Calculated properties

Within TASK, V_O with added S near the a-HfO$_2$/a-In$_2$O$_3$ interface (6.5 Å into the a-In$_2$O$_3$ from interface 1) (remark: one site in one model; one charge is only metastable; the glass itself may hold the carrier; the same calculation in HSE06 missed its lab check) is found to have a +1/0 CTL referenced to the VBM of amorphous In$_2$O$_3$ of -0.13 eV.